| Crystal | System | Theory | Remark | Result |
|---|---|---|---|---|
| unsupported 6-cation-layer (001) slab cleaved from ferroelectric o-ZrO2 (Pca21) | polar direction [001], 1×2 periodicity, 2 each of OH⁻/H⁺ adsorbed on the positive/negative surface, 1 Zr-site Ca and 1 V_O, all per 53 Å² cell, dopants in the film's center | r2SCAN+rVV10 | not checked against measurements; sensitive to the arrangement of H; the k-mesh can miss a band edge | ionisation energy (polarization's positive face) 6.58 eV; ionisation energy (polarization's negative face) 6.94 eV; electron affinity (polarization's positive face) 2.61 eV; electron affinity (polarization's negative face) 2.97 eV; calculated band gap (counting any surface states) 4.0 eV |
| unsupported (110) slab of rutile TiO2 (space group P42/mnm) containing 4 cation layers | 2×1 cell, 1 × (3 O replaced by 2 N) on each face per 38 Å² cell | HSE06 on r2SCAN+rVV10 geometries | not checked against measurements; the k-mesh can miss a band edge | ionisation energy (mean of both faces) 7.19 eV; electron affinity (mean of both faces) 3.87 eV; calculated band gap (counting any surface states) 3.3 eV |